DFT results

crystal	space group	case	method	remark	result
a-GaZnO (Ga:Zn = 1:5)	-	O atom (neighbours Ga at 1.83 Å (which has 4 O), Zn at 1.93 Å (4 O), Zn at 2.03 Å (4 O), Zn at 2.06 Å (3 O); 2.45 Å from the defect) at an O vacancy holding one H (charge +1; as H on metal; the missing O was bonded to 1 Ga and 2 Zn; nearest metals Zn at 1.7 Å, Zn at 1.9 Å, Ga at 2.4 Å, Zn at 2.8 Å and Zn at 2.8 Å)	r2SCAN ΔSCF	not checked against measurements; a learned potential made the glass; without the cell's charged background, about 0.2 eV higher per unit of positive charge	ΔBE(O 1s) relative to the O mean in the defect-free film 0.93 eV
wurtzite AlN	P6$_3$mc	Sc substitutional on Al adjacent to a S substitutional on N (ScAl–SN), charge 0, spin 1/2, about Cs symmetry, nucleus: Al with 4 N at 1.84 to 1.91 Å, 3.1 Å from the atom with the most spin, mean of 2 alike	HSE06 hybrid DFT	-	Voronoi spin population of the atom 0.035 electrons; atomic p spin population ρ$_p$ (PAW sphere) 0.003 electrons; d contribution to the site's PAW-sphere spin magnetisation 0.003 electrons
reaction of [Rh(NH$_3$)(H$_2$O)$_5$]³⁺ with NH$_3$ in water to yield [Rh(NH$_3$)$_2$(H$_2$O)$_4$]³⁺ and H$_2$O	-	-	PBE0-D3(BJ)/SMD//B3LYP-D4 with 12 explicit outer waters	the same calculation in ωB97M-V/SMD missed its lab check; the method's mean absolute error on like measurements is 3.3 log units	log10 of the complex formation constant at 25 °C 10.0
cubic NiSi$_2$	Fm$\bar{3}$m	fluorite structure, uniaxial tension along [100], all other stress components relaxed	GGA-PBEsol	past the first instability in r2SCAN	true stress in tension at 55% strain 31.7 GPa; true stress in tension at 57.5% strain 32.0 GPa; true stress in tension at 60% strain 32.2 GPa; true stress in tension at 62.5% strain 32.3 GPa; true stress in tension at 65% strain 32.1 GPa; true stress in tension at 67.5% strain 31.8 GPa